Computed values

We ran PBEsol ΔSCF on r2SCAN geometries on a pair made of the H interstitial and a C-on-Si substitution in low quartz (silica) (charge -1, atom: O with 1 C at 1.41 Å and 1 Si at 1.63 Å, 1.4 Å from the defect) (remark: such values missed their lab check) and found that its core-level O 1s binding-energy shift (relative to the perfect crystal) is -0.75 eV.

We ran DFT-HSE06 on a pair made of a C self-interstitial and a B-on-Si substitution in 4H-silicon carbide (4H polytype, charge 0, spin 1/2, on the hexagonal site of Si, about Cs symmetry, nucleus: Si with 4 C at 1.86 to 1.89 Å, 2.65 Å from the atom with the most spin, mean of 2 alike) (remark: the isotropic part lacks core polarization) and found that its isotropic ²⁹Si hyperfine coupling a is -72.5 MHz and its axial ²⁹Si hyperfine coupling b (A∥ = a + 2b) is -3.44 MHz.

When the gas-phase ion-pair formation e⁻ + HfF(NMe2)2 → HfF(NMe2)⁺ + NMe2⁻ + e⁻ is calculated with ωB97M-V//ωB97X-D3(BJ) (remark: not checked against measurements), the thermochemical threshold energy at 0 K is 9.85 eV.

We ran r2SCAN+rVV10 on the etch step *AlF + HF(g) → *AlF-F + H (on 1 N) (HF splitting its H-F bond) on AlN(0001), with three F for every four top Al atoms (at a site with one N that starts bonded to Al at 1.91, Al at 1.91, Al at 1.91 and Al at 1.91 Å, 1.00 nm² cell) (remark: not checked against measurements; a higher saddle may lie on the way; the polar slab has an unscreened field; the saddle covers only a later part of the step; the saddle covers only part of the step) and found that its reverse barrier is 0.79 eV.